Simulation summary

Crystal; System; Method; Remark; Initial-state ΔBE(Zn 1s) vs. the Zn mean in the defect-free film [eV]; Change in the atom's initial-state Zn 1s binding energy on introducing the defect [eV]
reduced-density amorphous InGaZnO₄ (ρ = 5.24 g cm⁻³); "Zn atom (bonded to 3 O and 1 H; to 4 O without the defect; 1.71 Å from the defect) at interstitial H (charge -1; as H on metal; nearest metals Zn at 1.6 Å, Zn at 1.7 Å, In at 3.3 Å, Zn at 3.4 Å and Zn at 3.4 Å)"; r²SCAN; "not checked against measurements; a learned potential made the glass; usually not the lowest form at this charge; without the cell's charged background, about 0.2 eV higher per unit of positive charge; with the core hole its sign may differ"; 0.49; -0.02